Computed values

At the DFT (r2SCAN) level, YInB2O6 (R-3, rhombohedral) shows a computed band gap of 4.69 eV.
According to hybrid DFT (HSE06), Cs2GeO2Se (Pbcm, orthorhombic) has a computed band gap of 3.28 eV.
At the DFT (r2SCAN) level, Sc3Ga4 (Immm) shows a computed band gap of 0.00 eV.
Experiment gives Ga0.75Al0.25As (alloy, F-43m) a band gap of 1.81 eV (film, 300 K, direct, reflectivity). At the DD-r²SCANH with spin-orbit coupling level, luzonite Ga3AlAs4 (P-43m) shows a computed band gap of 1.63 eV.
According to hybrid DFT (HSE06), NbYCa2O6 (P2_1/c, monoclinic) has a computed band gap of 5.04 eV.
According to DFT (r2SCAN), Cd5SeS4 (R3m) has a computed band gap of 1.18 eV.
According to TASK, melilite-type MgBa2Ge2O7 has a computed band gap of 5.96 eV.
According to QSGW, AlIn2N3 (Cmc2_1, orthorhombic) has a computed band gap of 2.93 eV.
At the DFT (r2SCAN) level, Sr3Lu4O9 (R32) shows a computed band gap of 3.52 eV.
At the hybrid DFT (HSE06) level, Al2InN3 (Cmc2_1, orthorhombic) shows a computed band gap of 3.54 eV.
According to DFT (r2SCAN), Nb3ZrC4 (Pm-3m, cubic) has a computed band gap of 0.00 eV.
At the DFT (r2SCAN) level, YRh2Si (P63/mmc) shows a computed band gap of 0.00 eV.
At the hybrid DFT (HSE06) level, AlIn2P3 (Imm2, orthorhombic) shows a computed band gap of 2.18 eV.
According to DFT (r2SCAN), Mn2FeAl3 (P4/mmm) has a computed band gap of 0.00 eV.
At the hybrid DFT (HSE06) level, ZnBaO2 (P3_121, trigonal) shows a computed band gap of 3.94 eV.
According to DFT (r2SCAN), WTi (Cmmm, orthorhombic) has a computed band gap of 0.00 eV.
According to DFT (r2SCAN), stannite GaZn2CuS4 has a computed band gap of 1.75 eV.
Measurements on Fe3C (Pnma) find a band gap of 0 eV (a metal, no gap). At the DFT (r2SCAN) level, cohenite (Fe3C) shows a computed band gap of 0.00 eV.
According to hybrid DFT (HSE06), ordered PbTe0.8Se0.2 (I4/mmm, tetragonal) has a computed band gap of 0.86 eV.
At the hybrid DFT (HSE06) level, BaCdPF (P4/nmm) shows a computed band gap of 1.86 eV.
According to DFT (r2SCAN), SnNi9Si2 (P4/mmm, tetragonal) has a computed band gap of 0.00 eV.
At the evGW0 level, Y4Al6O15 (C2/c) shows a computed band gap of 7.06 eV.
At the DFT (r2SCAN) level, Rh2Hf3C2 (I4/mmm, tetragonal) shows a computed band gap of 0.00 eV.
At the DFT (r2SCAN) level, Ga8Co2Mn (Cmmm, orthorhombic) shows a computed band gap of 0.00 eV.